Formula; Symmetry; Functional; Result
Mn2Co4Ga; R-3m; DFT (r2SCAN); "theoretical density 8.38 g/cm^3; formation energy with respect to competing phases 24 meV per atom; E_coh 4.20 eV/atom; total DOS at the Fermi energy 0.38 per eV per atom"
Zr2Rh3Si4; Cmce, No. 64; DFT (r2SCAN); "theoretical density 7.44 g/cm^3; formation energy with respect to competing phases -6 meV per atom; E_coh 6.15 eV/atom; total DOS at the Fermi energy 0.32 per eV per atom"
Ba2SiP4; I-42d, No. 122; DFT (r2SCAN); "theoretical density 3.88 g/cm^3; formation energy with respect to competing phases -26 meV per atom; E_coh 4.14 eV/atom"
MgSn3As2Br2; R3m, No. 160; r²SCAN+rVV10; "theoretical density 5.36 g/cm^3; formation energy with respect to competing phases 153 meV per atom; E_coh 3.20 eV/atom; total DOS at the Fermi energy 0.11 per eV per atom"
YThMn4Ge4; P4/mmm, No. 123; DFT (r2SCAN); "theoretical density 7.47 g/cm^3; formation energy with respect to competing phases 0 meV per atom; E_coh 4.44 eV/atom; total DOS at the Fermi energy 0.40 per eV per atom"
InMo3N5; Pmm2, No. 25; DFT (r2SCAN); "theoretical density 7.66 g/cm^3; formation energy with respect to competing phases 63 meV per atom; E_coh 5.20 eV/atom; total DOS at the Fermi energy 0.23 per eV per atom"
Sr2Fe3O6Te; I-42m; DFT (r2SCAN); "theoretical density 3.85 g/cm^3; formation energy with respect to competing phases 30 meV per atom; E_coh 5.10 eV/atom"
VCrCo2Si2; Pmn2_1, No. 31; DFT (r2SCAN); "theoretical density 6.38 g/cm^3; formation energy with respect to competing phases 9 meV per atom; E_coh 4.94 eV/atom; total DOS at the Fermi energy 0.57 per eV per atom"
CaZrSe3; R-3; DFT (r2SCAN); "theoretical density 4.47 g/cm^3; formation energy with respect to competing phases 70 meV per atom; E_coh 4.88 eV/atom"
SrLaMo; P4/nmm, No. 129; DFT (r2SCAN); "theoretical density 4.82 g/cm^3; formation energy with respect to competing phases 138 meV per atom; E_coh 3.65 eV/atom; total DOS at the Fermi energy 0.94 per eV per atom"
NiRh2Sb3; P63/mmc; r²SCAN+rVV10; "theoretical density 9.53 g/cm^3; formation energy with respect to competing phases 12 meV per atom; E_coh 4.59 eV/atom; total DOS at the Fermi energy 0.47 per eV per atom"
Mn4RuIr2Ga; I-4m2, No. 119; DFT (r2SCAN); "theoretical density 11.62 g/cm^3; formation energy with respect to competing phases 90 meV per atom; E_coh 4.86 eV/atom; total DOS at the Fermi energy 0.53 per eV per atom"
Mg2Hf2VN5; C2/m, No. 12; DFT (r2SCAN); "theoretical density 8.21 g/cm^3; formation energy with respect to competing phases 55 meV per atom; E_coh 6.04 eV/atom"
Li10Rh2H7; P4/mmm, No. 123; DFT (r2SCAN); "theoretical density 2.50 g/cm^3; E_coh 2.58 eV/atom; total DOS at the Fermi energy 0.19 per eV per atom"
ScSiO3; P41212; DFT (r2SCAN); "theoretical density 3.61 g/cm^3; formation energy with respect to competing phases 123 meV per atom; E_coh 6.64 eV/atom"
titanium triselenide (TiSe3); P2_1/m, No. 11; r²SCAN+rVV10; "theoretical density 5.42 g/cm^3; formation energy with respect to competing phases 13 meV per atom; E_coh 4.21 eV/atom"
GaSn2Sb; R3m, No. 160; r²SCAN+rVV10; "theoretical density 5.61 g/cm^3; formation energy with respect to competing phases 47 meV per atom; E_coh 3.25 eV/atom; total DOS at the Fermi energy 0.01 per eV per atom"
BaSr2MoSe6; P1; DFT (r2SCAN); "theoretical density 4.86 g/cm^3; formation energy with respect to competing phases 77 meV per atom; E_coh 4.23 eV/atom"
RuBi2; Pnnm, No. 58; r²SCAN+rVV10; "theoretical density 12.11 g/cm^3; E_coh 3.87 eV/atom; total DOS at the Fermi energy 0.071 per eV per atom"
Ti2WO7; P2_1, No. 4; r²SCAN+rVV10; "theoretical density 5.95 g/cm^3; formation energy with respect to competing phases 21 meV per atom; E_coh 6.76 eV/atom"
Sc5Nb3Fe6Be9Al; R3m, No. 160; DFT-PBEsol; "theoretical density 5.30 g/cm^3; formation energy with respect to competing phases 76 meV per atom; total DOS at the Fermi energy 0.69 per eV per atom"
Pt2Ga2Te5; C2/m, No. 12; r²SCAN+rVV10; "theoretical density 7.95 g/cm^3; formation energy with respect to competing phases 98 meV per atom; E_coh 3.78 eV/atom; total DOS at the Fermi energy 0.13 per eV per atom"
CaLa3Mg5; P4/nmm; DFT (r2SCAN); "theoretical density 3.51 g/cm^3; formation energy with respect to competing phases 9 meV per atom; E_coh 2.61 eV/atom; total DOS at the Fermi energy 0.79 per eV per atom"
CaNiScO4; P-1, No. 2; r²SCAN+U; "theoretical density 4.55 g/cm^3; formation energy with respect to competing phases 29 meV per atom; total DOS at the Fermi energy 0.06 per eV per atom"